Computed values

Formula & Functional & Remark & Result \\
\hline
abstraction reaction AlF₃ + CH₃ → AlF₂ + CH₃F in the gas phase & r2SCAN-D4//ωB97X-D3(BJ) & the same calculation in ωB97M-V missed its lab check on activation energies; the saddle lies below the separated products & activation enthalpy at 298 K (from separated reactants, doublet path) 176.8 kJ/mol \\
exchange reaction SiCl₄(g) + AlI₃(g) → SiCl₃I(g) + AlClI₂(g) & ωB97M-V//ωB97X-D3(BJ) & not checked against measurements & activation enthalpy at 298 K (from separated reactants, singlet path) 73.2 kJ/mol \\